First-principles data

With DFT (PBEsol), we obtain for TaMoMn (space group Imma) a ΔH_f of -0.1 eV atom⁻¹.
With optB88-vdW, we obtain for W3MoSe6Te2 (space group Pmm2) (+6.75% shear deformation between [010] and [001]) an electron effective mass m* of 0.62 m₀.
With r2SCAN+D3(BJ), we obtain for Bi2SSe2 (space group C2/m) (at 0.5 GPa) a harmonic average of the effective mass of holes over crystal directions of 0.708 m₀.
Calculations on Ta4Nb2C3 (space group P3m1) with r2SCAN meta-GGA yield a single-crystal elastic constant C33 of 505.3 GPa, a single-crystal elastic constant C44 of 120.1 GPa, a Poisson's ratio (Hill) of 0.275, a longitudinal wave speed c_L in a polycrystal of 5.941 km s⁻¹, a transverse acoustic velocity v_T in polycrystalline form of 3.309 km s⁻¹ and a Debye temperature derived from elastic moduli of 456.1 K.
Calculations on SrPr2Sc2O7 (space group I4/mmm) with DFT (PBEsol) yield a volume of 14 Å³ per atom.
Calculations on LiAc2OsSe6 (space group Fm-3m) with HSE06 hybrid DFT yield a theoretical band gap E_g of 0.0 eV.
With HSE06 hybrid DFT, we obtain for YTaN2 (space group P3m1) (P3m1 ordered phase, 38% dissimilar pairs) a density of states N(E) averaged over approximately E_F ± 0.4 eV of 0.113 states/eV per atom.
With r2SCAN meta-GGA, we obtain for YGaSnSi (space group P4/mmm) (+3% equibiaxial strain in (110)) a volume of 22 Å³ per atom.
With revTPSS, we obtain for LuBiO2 (space group R-3m) a theoretical band gap E_g of 0.0 eV.
Calculations on BiAs2Te3 (space group P-3m1) (+3.6% shear strain between [1-100] and [0001]) with SCAN+rVV10 yield an energy relative to the unstrained structure of 4.590 meV atom⁻¹ and a shear stress σ_s of 1.442 GPa.
Calculations on W2Ru7Ir (space group P3m1) with SevenNet-0 (machine-learned potential) yield a volume of 15 Å³ per atom.
Calculations on Zn2PtSn (space group Cmc21) with DFT (PBEsol) yield a volume of 18 Å³ per atom.
Calculations on In4GeSb2Se (space group I-42m) with PBE0 yield a theoretical band gap E_g of 0.8 eV.
With GLLB-SC, we obtain for SrPb2Te2Se (space group Immm) an electron effective mass m* of 0.23 m₀.
Calculations on BePbN2 (space group I-42d) with HSE06 hybrid DFT yield a theoretical smallest valence-to-conduction band gap at the same k-point of 1.226 eV, a G_H of 88.90 GPa, a Young's modulus (Voigt–Reuss–Hill average) of 223.3 GPa, a single-crystal elastic constant C11 of 232.7 GPa, a single-crystal elastic constant C12 of 120.7 GPa and a single-crystal elastic constant C13 of 110.2 GPa.
Calculations on C8H9NSe (space group P-1) (-0.75% equibiaxial strain in (001)) with rVV10 yield an energy relative to the unstrained structure of 0.033 meV atom⁻¹ and an average of the two in-plane principal stresses (tension taken as positive) of -0.054 GPa.